Computed values

Q: What does AM05 give for GeSi5N8 (R-3m) (at 12 GPa) (remark: doubtful)?
A: The directionally averaged hole effective mass (harmonic mean) is 1.016 m0.

Q: What does LDA give for Pb2AlNbO6 (P4/mmm)?
A: The directionally averaged hole effective mass (harmonic mean) is 0.424 m0.

Task: estimate the LDA result for GeSi4C5 (I-4m2) (-1.2% uniaxial strain along [110]).
Answer: directionally averaged hole effective mass (harmonic mean) 0.486 m0, strain energy 1.544 meV/atom and σ (uniaxial, tension positive) -3.947 GPa

Task: estimate the PBE result for La3ScO6 (R3) (remark: doubtful).
Answer: directionally averaged hole effective mass (harmonic mean) 2.684 m0

Q: What does LDA give for RbLiS2 (P3m1)?
A: The directionally averaged hole effective mass (harmonic mean) is 0.904 m0.

Task: estimate the PBEsol result for ScInGaN$_{3}$ (scandium indium gallium nitride) (C2/m, no. 12).
Answer: directionally averaged hole effective mass (harmonic mean) 0.521 m0

Task: estimate the PBEsol result for Al$_{2}$GaN$_{3}$ (aluminum gallium nitride) (Cm, no. 8).
Answer: directionally averaged hole effective mass (harmonic mean) 0.657 m0

Task: estimate the PBEsol result for CdSiO$_{3}$ (C2/m, no. 12) (remark: doubtful).
Answer: directionally averaged hole effective mass (harmonic mean) 1.262 m0

Task: estimate the PBE result for Ga3InAlN5 (Cm) (remark: doubtful).
Answer: directionally averaged hole effective mass (harmonic mean) 0.670 m0

Task: estimate the AM05 result for SnSi3O8 (P3m1).
Answer: directionally averaged hole effective mass (harmonic mean) 1.958 m0

Task: estimate the PBE result for Ba$_{3}$Zr$_{2}$S$_{7}$ (barium zirconium sulfide) (I4/mmm, no. 139) (-0.8% biaxial strain parallel to (001)).
Answer: directionally averaged hole effective mass (harmonic mean) 0.824 m0, strain energy 1.467 meV/atom and average in-plane normal stress (+ tensile, − compressive) -1.107 GPa

Q: What does PBEsol give for HfZr$_{3}$O$_{8}$ (hafnium zirconium oxide) (Pmmm, no. 47) (cell parameters taken from HfTi$_{3}$O$_{8}$)?
A: The directionally averaged hole effective mass (harmonic mean) is 1.805 m0.

Q: What does PBEsol give for Ga2Se3 (P6122) (at 1.5 GPa)?
A: The directionally averaged hole effective mass (harmonic mean) is 0.525 m0.

Q: What does optB88-vdW give for CaCN$_{2}$ (R$\bar{3}$m, no. 166)?
A: The directionally averaged hole effective mass (harmonic mean) is 0.835 m0.

Q: What does PBE give for Pb$_{2}$TiSnO$_{6}$ (lead titanium tin oxide) (Pmm2, no. 25) ((100) in-plane biaxial strain of +1.5%, no out-of-plane cell relaxation) (remark: doubtful)?
A: The directionally averaged hole effective mass (harmonic mean) is 0.683 m0.

Task: estimate the LDA result for HfSnS4 (P3m1).
Answer: directionally averaged hole effective mass (harmonic mean) 0.695 m0

Task: estimate the r2SCAN result for Sc$_{2}$In$_{3}$AlN$_{6}$ (scandium indium aluminum nitride) (Fmmm, no. 69) (sheared by +1.5% between the [010] and [001] axes) (remark: doubtful: the k-points may have missed a band edge, or a crossing of bands).
Answer: directionally averaged hole effective mass (harmonic mean) 0.591 m0

Task: estimate the PBE result for Sc$_{2}$InAlN$_{4}$ (scandium indium aluminum nitride) (C2/m, no. 12) (+2.4% [100] uniaxial strain, lateral dimensions fixed) (remark: doubtful: the k-points may have missed a band edge, or a crossing of bands).
Answer: directionally averaged hole effective mass (harmonic mean) 0.635 m0

Task: estimate the vdW-DF-C09 result for CaCdZn$_{2}$O$_{4}$ (calcium cadmium zinc oxide) (Amm2, no. 38) ((010) in-plane biaxial strain of +3%, no out-of-plane cell relaxation).
Answer: directionally averaged hole effective mass (harmonic mean) 0.553 m0, strain energy 22.39 meV/atom and average in-plane normal stress (+ tensile, − compressive) 7.725 GPa

Q: What does LDA give for Ge$_{3}$Si$_{3}$N$_{8}$ (Cc, no. 9) (+1.2% biaxial strain parallel to (001)) (remark: doubtful)?
A: The directionally averaged hole effective mass (harmonic mean) is 1.329 m0.

Q: What does PBE give for ZnMgSSe (P3m1, no. 156)?
A: The directionally averaged hole effective mass (harmonic mean) is 0.429 m0.

Q: What does PBE give for Zn$_{3}$In$_{2}$O$_{6}$ (zinc indium oxide) (R3m, no. 160)?
A: The directionally averaged hole effective mass (harmonic mean) is 0.862 m0.

Q: What does LAK give for orthorhombic Zn2CdWO6 (Imm2, orthorhombic) (remark: doubtful)?
A: The directionally averaged hole effective mass (harmonic mean) is 1.313 m0.

Task: estimate the r2SCAN result for Sn$_{2}$Zn$_{4}$SiGeN$_{8}$ (P1, no. 1) (-1% biaxial strain parallel to (001)).
Answer: directionally averaged hole effective mass (harmonic mean) 0.510 m0

Q: What does LDA give for Ga$_{4}$TeSe$_{2}$S (P3m1, no. 156) (P3m1 ordering, 25% unlike pairs)?
A: The directionally averaged hole effective mass (harmonic mean) is 0.273 m0.

Q: What does PBE give for Al$_{2}$Sc$_{2}$GaYN$_{6}$ (C2, no. 5)?
A: The directionally averaged hole effective mass (harmonic mean) is 0.649 m0.

Q: What does PBE give for Ti$_{3}$N$_{2}$O$_{3}$ (Cmc2$_{1}$, no. 36) ((001) in-plane biaxial strain of +2.4%, no out-of-plane cell relaxation)?
A: The directionally averaged hole effective mass (harmonic mean) is 1.891 m0, the strain energy is 17.57 meV/atom and the average in-plane normal stress (+ tensile, − compressive) is 9.502 GPa.

Q: What does r²SCAN+rVV10 give for MoSeS (C2/m, no. 12) (+2% biaxial strain parallel to (100))?
A: The directionally averaged hole effective mass (harmonic mean) is 0.733 m0.

Q: What does optB86b-vdW give for SnSiO$_{4}$ (C2, no. 5) (under an applied pressure of 4 GPa) (remark: doubtful)?
A: The directionally averaged hole effective mass (harmonic mean) is 6.018 m0.

Q: What does PBE+D3 give for a freestanding sheet of CdPbO$_{2}$ (cadmium lead oxide) (in-plane strain: -2%, biaxial)?
A: The directionally averaged hole effective mass (harmonic mean) is 0.655 m0, the strain energy is 6.462 meV/atom and the average in-plane stress (tensile positive) is -1.178 N/m.

Task: estimate the PBEsol+D3 result for AgP$_{2}$ (silver phosphide) (P2$_{1}$/c, no. 14) ((001) in-plane biaxial strain of +2%, no out-of-plane cell relaxation).
Answer: directionally averaged hole effective mass (harmonic mean) 0.295 m0

Task: estimate the PBE result for InGaO3 (Cm) (remark: doubtful).
Answer: directionally averaged hole effective mass (harmonic mean) 5.546 m0